amorphous SiO2 surface bearing 4.1 OH per square nanometer, etch step (*O)2SiF2 + Cl2(g) → (*O)SiClF2 + *OCl (Cl2 breaking the Si-O back bond; once the site has reacted with 1 HF), at the Si atom initially bonded to two F (1.57, 1.58 Å) and two O (1.61, 1.61 Å), 1.61 Å bond cleaved, 1.45 nm² surface cell | r2SCAN+rVV10 (remark: one patch of a glass that a learned potential made; one site of one small amorphous model; the surface is metastable, as it has a lower form; so low a frequency is only rough) | lower bound for the imaginary wavenumber at the transition state 109 cm⁻¹
(111) surface of silicon with every outermost atom terminated by a single hydrogen atom, etch step (*Si)2Si(OH)2 + H2O(g) → (*Si)Si(OH)3 + *SiH (H2O breaking the Si-Si back bond; once the site has reacted with 1 H2O), supercell cross-section 1.15 nm² | r2SCAN+rVV10 (remark: so low a frequency is only rough) | lower bound for the imaginary wavenumber at the transition state 135 cm⁻¹